Calculated properties

When Al on Ga's site with added H near the interface of amorphous SiO2 on β-Ga2O3(-201) (2.5 Å into the β-Ga2O3 from interface 1) is calculated with r2SCAN (remark: one site in one model; includes a wider rearrangement of the stack; not checked against measurements), the binding energy (positive if bound) relative to interstitial H 5.2 Å into the β-Ga2O3 (Fermi level at the VBM of β-Ga2O3) is -0.25 eV.